Calculated properties

Formula; Space group; System; measured; Functional; Remark; Result
ZnGaN2; P-4m2; -; -; LDA (VWN); -; density of states N(E) averaged over approximately E_F ± 0.4 eV 0.484 states/eV per atom
wurtzite AlN; P63mc; uniaxial strain ε = -0.5% along [0001]; -; SCAN+rVV10; -; "E_strained − E_unstrained 0.326 meV/atom; tension-positive uniaxial stress -1.725 GPa"
Ga2IrRuY; I-4m2; -; -; r²SCAN+SOC; -; density of states N(E) averaged over approximately E_F ± 0.2 eV 0.352 states/eV per atom
D022-Mn3Ga; I4/mmm; -1% uniaxial strain along [001]; unstrained Mn3Ga (tetragonal D0_22, I4/mmm): saturation moment per atom 0.25 μB (approximate value); DFT (PBEsol); -; total magnetic moment per atom 0.39 μB per atom
InO; I4/mmm; -; -; PBEsol+D3; -; V/N 17.8 Å³ per atom
TlLi2PO4; I-42m; -; -; DFT (LDA); doubtful: it includes the strain energy of another functional's geometry; formation enthalpy -2.28 eV/atom
ZnHgS2; P3m1; -; -; DFT (PBEsol); -; V/N 22.2 Å³ per atom
TiBiSe2; P-6m2; -; -; AM05+SOC; -; total magnetic moment per atom 0.12 μB per atom